DFT-HSE06 gives Al5Rh3O12 (space group R3) a calculated minimum vertical gap between the valence and conduction bands of 3.86 eV and a calculated E_gap with SO coupling of 3.74 eV.
DFT-r2SCAN predicts that ScLa4N5 (space group C2/m) has a calculated minimum vertical gap between the valence and conduction bands of 0.43 eV.
HSE06+D3 gives CsTaSb2 (space group I-42d) a calculated minimum vertical gap between the valence and conduction bands of 0.50 eV, a density of 5.43 g cm⁻³ and a signed distance to the hull of all other phases (positive above) of 731 meV/atom.
DFT-HSE06 gives WSc6O12 (space group R-3) a calculated minimum vertical gap between the valence and conduction bands of 4.84 eV.